Computed values

- Sr₂La₂CoTe₂O₁₂ (R3̄): DFT (r2SCAN) shear modulus (VRH average) 55.21 GPa, Young's modulus (Voigt–Reuss–Hill average) 142.4 GPa, C11 208.4 GPa, C12 100.2 GPa, C13 60.35 GPa, C33 170.0 GPa
- La₃NPSb (P2₁/m): SevenNet-l3i5 (machine-learned potential) shear modulus (VRH average) 25.89 GPa, Young's modulus (Voigt–Reuss–Hill average) 66.57 GPa, Poisson's ratio νH in the Hill approximation 0.285, longitudinal sound velocity vl (polycrystalline) 4.056 km s⁻¹, transverse elastic wave velocity in the polycrystal 2.223 km s⁻¹, Debye temperature from elastic constants 235.3 K
- MgIn₂SnO₆ (R3): DFT (PBEsol) shear modulus (VRH average) 71.59 GPa, Young's modulus (Voigt–Reuss–Hill average) 186.3 GPa, C11 280.5 GPa, C12 133.1 GPa, C13 96.02 GPa, C33 216.7 GPa
- Ca₄AgPd₃Zn₂ (C2): PET-OMat-S (machine-learned potential) shear modulus (VRH average) 22.01 GPa, Young's modulus (Voigt–Reuss–Hill average) 58.08 GPa, largest normal-mode wavenumber at the simulation cell's Brillouin-zone center 196.4 cm^-1, excess enthalpy over a mechanical mixture of Immm Ca₂Pd₂Zn and Immm Ca₂Ag₂Zn 2.807 meV atom⁻¹, Poisson's ratio νH in the Hill approximation 0.320, longitudinal sound velocity vl (polycrystalline) 3.953 km s⁻¹
- Hf₃RhCo₂Al₃ (P6̄2m): SevenNet-0 (machine-learned potential) shear modulus (VRH average) 31.79 GPa, Young's modulus (Voigt–Reuss–Hill average) 88.65 GPa, C11 184.1 GPa, C12 127.5 GPa, C13 123.0 GPa, C33 151.8 GPa
- CuAsO₄ (C2/c): MACE-MPA-0 (machine-learned potential) shear modulus (VRH average) 17.28 GPa, Young's modulus (Voigt–Reuss–Hill average) 41.09 GPa, Poisson's ratio νH in the Hill approximation 0.189
- RuTlF₆ (R3̄m): SevenNet-0 (machine-learned potential) shear modulus (VRH average) 6.53 GPa, Young's modulus (Voigt–Reuss–Hill average) 17.51 GPa, C11 34.32 GPa, C12 18.15 GPa, C13 10.46 GPa, C33 24.21 GPa
- Sr₂Ca₂Mg (I4/mmm): PET-OMAD-S (machine-learned potential) shear modulus (VRH average) 8.67 GPa, Young's modulus (Voigt–Reuss–Hill average) 22.11 GPa, C11 27.60 GPa, C12 7.73 GPa, C13 14.58 GPa, C33 18.39 GPa
- ordered Cu₂Hf₀.₅Zr₀.₅Te₃ (Cm): MACE-MPA-0 (machine-learned potential) shear modulus (VRH average) 18.13 GPa, Young's modulus (Voigt–Reuss–Hill average) 45.60 GPa, largest normal-mode wavenumber at the simulation cell's Brillouin-zone center 199.3 cm^-1, excess enthalpy over a mechanical mixture of C2/m Cu₂HfTe₃ and C2/m Cu₂ZrTe₃ -0.399 meV atom⁻¹, Poisson's ratio νH in the Hill approximation 0.258, longitudinal sound velocity vl (polycrystalline) 2.825 km s⁻¹
- AuCu5AgIn2 (Cm): PET-OMat-S (machine-learned potential) shear modulus (VRH average) 26.65 GPa, Young's modulus (Voigt–Reuss–Hill average) 73.79 GPa, largest normal-mode wavenumber at the simulation cell's Brillouin-zone center 180.0 cm^-1, excess enthalpy over a mechanical mixture of C2/m AuAg₆In₂ and C2/m AuCu₆In₂ 25.29 meV atom⁻¹, Poisson's ratio νH in the Hill approximation 0.385, longitudinal sound velocity vl (polycrystalline) 3.730 km s⁻¹
- V₄CoOs₃ (Im3̄m): MACE-MPA-0 (machine-learned potential) shear modulus (VRH average) 66.02 GPa, Young's modulus (Voigt–Reuss–Hill average) 181.3 GPa, largest normal-mode wavenumber at the simulation cell's Brillouin-zone center 241.4 cm^-1, excess enthalpy over a mechanical mixture of Pm3̄m VCo and Pm3̄m VOs -16.84 meV atom⁻¹, Poisson's ratio νH in the Hill approximation 0.373, longitudinal sound velocity vl (polycrystalline) 5.007 km s⁻¹
- Y₃GeC (Pm3̄m): PET-MAD-S 1.6 (machine-learned potential) shear modulus (VRH average) 58.96 GPa, Young's modulus (Voigt–Reuss–Hill average) 143.8 GPa, C11 183.5 GPa, C12 36.39 GPa, C44 50.84 GPa, Poisson's ratio νH in the Hill approximation 0.219
- TiV5 (C2/m): MEAM (force field) shear modulus (VRH average) 81.99 GPa, Young's modulus (Voigt–Reuss–Hill average) 207.9 GPa, Poisson's ratio νH in the Hill approximation 0.268, longitudinal sound velocity vl (polycrystalline) 6.667 km s⁻¹, transverse elastic wave velocity in the polycrystal 3.755 km s⁻¹, Debye temperature from elastic constants 511.2 K
- Be₂ZnCd₂SSe₄ (Cm): PET-OMat-S (machine-learned potential) shear modulus (VRH average) 27.13 GPa, Young's modulus (Voigt–Reuss–Hill average) 70.17 GPa, largest normal-mode wavenumber at the simulation cell's Brillouin-zone center 499.0 cm^-1, excess enthalpy over a mechanical mixture of Imm2 Be₂Cd₃SSe₄ and Imm2 Be₂Zn₃SSe₄ 6.119 meV atom⁻¹, Poisson's ratio νH in the Hill approximation 0.293, longitudinal sound velocity vl (polycrystalline) 4.369 km s⁻¹
- pyrochlore In₂Si₂O₇: SevenNet-0 (machine-learned potential) shear modulus (VRH average) 85.35 GPa, Young's modulus (Voigt–Reuss–Hill average) 228.1 GPa, C11 386.7 GPa, C12 155.4 GPa, C44 69.53 GPa, Poisson's ratio νH in the Hill approximation 0.337
- CsCdBiBr₆ (P312): DFT (PBEsol) shear modulus (VRH average) 4.04 GPa, Young's modulus (Voigt–Reuss–Hill average) 10.88 GPa, C11 22.03 GPa, C12 12.30 GPa, C13 9.10 GPa